Computed values

According to r2SCAN+rVV10, non-crystalline In0.87Zn0.13O1.435 (remark: a learned potential made the glass; this method failed its lab check; its conductivities tend to be low) has a Allen-Feldman thermal conductivity at 300 K of 0.807 W/(m K) and a thermal diffusivity at 300 K of 0.321 mm²/s. At the r2SCAN+rVV10 level, non-crystalline TiO2-WO3-ZrO2 (molar ratio 85:8:7) (remark: a learned potential made the glass) shows a density of 4.38 g/cm³.